With HSE06, we obtain for a single O vacancy in the near-interface region of an amorphous Al2O3/(-201)-oriented β-Ga2O3 structure (6.0 Å into the β-Ga2O3 from interface 2, at a site bonded to 4 Ga) (remark: one site in one model; a metastable level; this method missed its lab check) a (+2/+1) trap energy level above the β-Ga2O3 valence band (E_T − E_V) of 4.07 eV, a transition level below conduction band of β-Ga2O3 (+2/+1) of 0.12 eV, a (+2/+1) charge transition level above the VBM of amorphous Al2O3 of 3.38 eV, a separation between the amorphous Al2O3 conduction-band edge and the +2/+1 trap level, E_C − E_t of 2.06 eV, a (+1/0) trap energy level above the β-Ga2O3 valence band (E_T − E_V) of 2.81 eV and a transition level below conduction band of β-Ga2O3 (+1/0) of 1.38 eV.